Simulation summary

With HSE06, we obtain for IrPt5 [C2/m] (at 4 GPa) a V/N of 15 Å³/atom.
Calculations on Ge3Sn8C [P3m1] with r2SCAN yield a V/N of 29 Å³/atom.